Calculated properties

r2SCAN run on low-density amorphous InGaZnO4 (5.24 g/cm³), H atom (of a hydroxyl; nearest O at 0.969 and 2.25 Å; its O has In at 2.18 Å (which has 3 O), In at 2.38 Å (6 O), In at 2.42 Å (5 O)) at interstitial H (charge -1; as a hydroxyl; nearest metals Ga at 2.6 Å, In at 2.7 Å, In at 2.7 Å, In at 2.9 Å and Zn at 3.0 Å) (remark: such values missed their lab check, which had only other elements; a learned potential made the glass; metals trap two of the electrons, and in HSE06 such forms are almost never as stable as charge +1; includes a lasting rearrangement of the glass) finished: ²H quadrupole coupling C_Q (eQV_zz/h) = 0.289 MHz, asymmetry parameter of the nuclear quadrupole interaction = 0.04
r2SCAN run on a-In–Ga–Zn–O with cation ratio In:Ga:Zn = 2:1:3, H atom (of a hydroxyl; nearest O at 1.019 and 1.54 Å; its O has Zn at 2.03 Å (which has 4 O), In at 2.16 Å (5 O), In at 2.41 Å (6 O)) at interstitial H (charge +1; as a hydroxyl; nearest metals Zn at 2.4 Å, Zn at 2.4 Å, In at 2.7 Å, In at 2.8 Å and In at 2.8 Å) (remark: such values missed their lab check, which had only other elements; a learned potential made the glass) finished: ²H quadrupole coupling C_Q (eQV_zz/h) = 0.151 MHz, asymmetry parameter of the nuclear quadrupole interaction = 0.08
LAK on r2SCAN geometries run on a-InGaO (In:Ga = 1:2), H atom (of a hydroxyl; nearest O at 0.984 and 1.59 Å; its O has Ga at 1.87 Å (which has 5 O), In at 2.18 Å (6 O)) at interstitial H (charge +1; as a hydroxyl; nearest metals Ga at 2.5 Å, Ga at 2.6 Å, In at 2.7 Å, Ga at 2.7 Å and In at 2.9 Å) (remark: such values missed their lab check, which had only other elements; a learned potential made the glass; includes a lasting rearrangement of the glass) finished: ²H quadrupole coupling C_Q (eQV_zz/h) = 0.222 MHz, asymmetry parameter of the nuclear quadrupole interaction = 0.12
LAK on r2SCAN geometries run on a-InZnO (In:Zn = 1:5), H atom (neighbours Zn at 1.71 Å (which has 3 O), Zn at 1.84 Å (3 O), In at 2.15 Å (4 O); nearest O at 2.75 and 2.79 Å) at an O vacancy holding one H (charge +1; as H on metal; the missing O was bonded to 1 In and 3 Zn; nearest metals Zn at 1.9 Å, Zn at 2.0 Å, In at 2.4 Å, Zn at 2.8 Å and Zn at 3.1 Å) (remark: such values missed their lab check, which had only other elements; a learned potential made the glass) finished: ²H quadrupole coupling C_Q (eQV_zz/h) = 0.045 MHz, asymmetry parameter of the nuclear quadrupole interaction = 0.64
LAK on r2SCAN geometries run on amorphous In-Ga-Zn oxide (In:Ga:Zn = 2:1:1), H atom (neighbours Zn at 1.64 Å (which has 3 O), In at 1.98 Å (6 O), In at 2.44 Å (6 O); nearest O at 2.54 and 2.61 Å) at interstitial H (charge -1; as H on metal; nearest metals Zn at 1.6 Å, In at 2.0 Å, In at 2.4 Å, Zn at 2.8 Å and Ga at 3.7 Å) (remark: such values missed their lab check, which had only other elements; a learned potential made the glass; usually not the lowest form at this charge; includes a lasting rearrangement of the glass) finished: ²H quadrupole coupling C_Q (eQV_zz/h) = 0.063 MHz, asymmetry parameter of the nuclear quadrupole interaction = 0.40
HSE06 on r2SCAN geometries run on a-In–Ga–Zn–O with cation ratio In:Ga:Zn = 1:3:2, H atom (neighbours In at 1.69 Å (which has 4 O), Ga at 2.15 Å (4 O), In at 2.20 Å (4 O); nearest O at 2.37 and 2.48 Å; H at 2.20 Å) at an O vacancy holding two H (charge 0; as two H on metals; the missing O was bonded to 2 In and 1 Ga; nearest metals In at 1.8 Å, Ga at 1.8 Å, In at 2.3 Å, Ga at 3.1 Å and Ga at 3.2 Å) (remark: such values missed their lab check, which had only other elements; a learned potential made the glass) finished: ²H quadrupole coupling C_Q (eQV_zz/h) = 0.076 MHz, asymmetry parameter of the nuclear quadrupole interaction = 0.14
LAK on r2SCAN geometries run on a-In–Ga–Zn–O with cation ratio In:Ga:Zn = 5:1:3, H atom (neighbours Ga at 1.74 Å (which has 4 O), In at 2.25 Å (5 O), In at 2.36 Å (5 O); nearest O at 2.56 and 2.66 Å) at an O vacancy holding one H (charge +1; as H on metal; the missing O was bonded to 3 In and 1 Ga; nearest metals Ga at 1.8 Å, In at 2.2 Å, In at 2.3 Å, In at 2.3 Å and In at 3.4 Å) (remark: such values missed their lab check, which had only other elements; a learned potential made the glass) finished: ²H quadrupole coupling C_Q (eQV_zz/h) = 0.045 MHz, asymmetry parameter of the nuclear quadrupole interaction = 0.16
HSE06 on r2SCAN geometries run on a-In–Ga–Zn–O with cation ratio In:Ga:Zn = 2:1:2, H atom (of a hydroxyl; nearest O at 0.968 and 2.77 Å; its O has In at 2.21 Å (which has 5 O), In at 2.25 Å (6 O)) at interstitial H (charge -1; as a hydroxyl; nearest metals In at 2.6 Å, In at 2.6 Å, Zn at 2.7 Å, Zn at 2.8 Å and Zn at 3.0 Å) (remark: such values missed their lab check, which had only other elements; a learned potential made the glass; it may ionize in a larger cell; metals trap two of the electrons, and in HSE06 such forms are almost never as stable as charge +1; includes a lasting rearrangement of the glass) finished: ²H quadrupole coupling C_Q (eQV_zz/h) = 0.305 MHz, asymmetry parameter of the nuclear quadrupole interaction = 0.01